First-principles data

| Crystal | Space group | Case | Functional | Remark | Result |
|---|---|---|---|---|---|
| AgBiPI | R3m | - | DFT-PBEsol | - | min. optical phonon freq. at Γ (imag. as negative) 56.88 1/cm |
| TiW | Cmmm, #65 | -3% biaxial strain parallel to (001), zero out-of-plane strain | EAM (force field) | - | min. optical phonon freq. at Γ (imag. as negative) 108.2 1/cm |
| KLaZr₂O₆ | Amm2, #38 | - | MACE-MPA-0 (machine-learned potential) | - | min. optical phonon freq. at Γ (imag. as negative) -34.93 1/cm |
| Pb₄Cd₂Se₄TeS | Amm2, #38 | - | MACE-MPA-0 (machine-learned potential) | - | min. optical phonon freq. at Γ (imag. as negative) -61.39 1/cm |
| MgInAlO₄ | R3m, #160 | - | DFT-PBEsol | - | min. optical phonon freq. at Γ (imag. as negative) 118.1 1/cm; ⟨ε_∞⟩ 3.642; orientationally averaged refractive index in the long-wavelength limit 1.908; birefringence (n_e − n_o) -0.092 |
| Sc₂GaN₃ | P3̄m1, #164 | (0001) plane strained biaxially by -2.25% | DFT-PBE | - | min. optical phonon freq. at Γ (imag. as negative) 117.5 1/cm |
| GaAl₅P₃As₃ | P3m1, #156 | - | GFN1-xTB (tight binding) | - | min. optical phonon freq. at Γ (imag. as negative) 38.33 1/cm |
| Be₃MgO₄ | Pm, #6 | - | DFT (LDA) | - | min. optical phonon freq. at Γ (imag. as negative) 213.4 1/cm |
| Al₂PSb | R3m, #160 | - | PET-OMat-S (machine-learned potential) | - | min. optical phonon freq. at Γ (imag. as negative) 65.57 1/cm |
| InGaSe₂ | - | 2D form, strained +0.75% along both in-plane axes | MACE-MPA-0 (machine-learned potential) | - | min. optical phonon freq. at Γ (imag. as negative) 48.92 1/cm |
| CdMgV₄O₈ | F4̄3m, #216 | - | SevenNet-l3i5 (machine-learned potential) | - | min. optical phonon freq. at Γ (imag. as negative) -134.8 1/cm |
| RuNiSi2 | P21 | - | SevenNet-l3i5 (machine-learned potential) | - | min. optical phonon freq. at Γ (imag. as negative) 106.2 1/cm |
| MoTe₂ | - | 2D form, in-plane uniaxial ε = +1.6%, ⊥ shortest lattice translation | DFT-PBEsol | - | min. optical phonon freq. at Γ (imag. as negative) 117.3 1/cm |
| PbSnSeTe | R3m | at 1 GPa | DFT-PBE | - | min. optical phonon freq. at Γ (imag. as negative) 27.84 1/cm |
| Cd2Hg2S3Se | P3m1 | - | Stillinger-Weber (force field) | - | min. optical phonon freq. at Γ (imag. as negative) 43.64 1/cm |
| PtMn₃ | Pm3̄m, #221 | - | PET-OMat-S (machine-learned potential) | not the ground state | min. optical phonon freq. at Γ (imag. as negative) 132.4 1/cm |
| trigonal Te | P3121 | at 3 GPa | r2SCAN+rVV10 | - | min. optical phonon freq. at Γ (imag. as negative) 88.02 1/cm |
| cubic CoGe | - | under an applied pressure of 4 GPa | DFT-r2SCAN | - | min. optical phonon freq. at Γ (imag. as negative) 146.3 1/cm |
| In₃Ga₂N₄As | Imm2, #44 | - | GFN1-xTB (tight binding) | - | min. optical phonon freq. at Γ (imag. as negative) 18.76 1/cm |
| Cs₂LiInCl₆ | Fm3̄m, #225 | - | WC | - | min. optical phonon freq. at Γ (imag. as negative) 48.47 1/cm |
| Ni₃Pd | P6₃/mmc, #194 | - | MEAM (force field) | - | min. optical phonon freq. at Γ (imag. as negative) 114.8 1/cm |
| TiRu2Al | P4/mmm | +3% uniaxial strain along [001], other dimensions held | DFT-PBE | - | min. optical phonon freq. at Γ (imag. as negative) 144.0 1/cm |
| InAl₂P₃ | P3m1, #156 | - | DFT-PBE | - | min. optical phonon freq. at Γ (imag. as negative) 64.96 1/cm; ⟨ε_∞⟩ 8.931 |
| WSSe | - | sheet, +1% biaxial strain in its plane | DFT-PBE | - | min. optical phonon freq. at Γ (imag. as negative) 185.2 1/cm |
| CdZnGeO4 | Imma | - | MACE-MPA-0 (machine-learned potential) | - | min. optical phonon freq. at Γ (imag. as negative) 61.71 1/cm |
| Al₅P₄Sb | I4̄, #82 | - | DFT-PBEsol | - | min. optical phonon freq. at Γ (imag. as negative) 111.3 1/cm |
| 2H-SiGe | - | (0001) plane strained biaxially by -1.6% | DFT-PBE | - | min. optical phonon freq. at Γ (imag. as negative) 70.38 1/cm |
| GaAs | - | +1.5% strain applied along the [110] axis | MACE-MPA-0 (machine-learned potential) | - | min. optical phonon freq. at Γ (imag. as negative) 244.0 1/cm |
| TiGe | P6₃/mmc, #194 | - | DFT-PBE | - | min. optical phonon freq. at Γ (imag. as negative) 100.7 1/cm |
| wurtzite InP | P6₃mc, #186 | - | PET-OMAD-S (machine-learned potential) | - | min. optical phonon freq. at Γ (imag. as negative) 52.05 1/cm |
| AgCu₂Al | F4̄3m, #216 | - | EAM (force field) | - | min. optical phonon freq. at Γ (imag. as negative) 135.1 1/cm |
| SrPbSe₂ | R3̄m, #166 | - | MACE-MPA-0 (machine-learned potential) | - | min. optical phonon freq. at Γ (imag. as negative) 46.18 1/cm |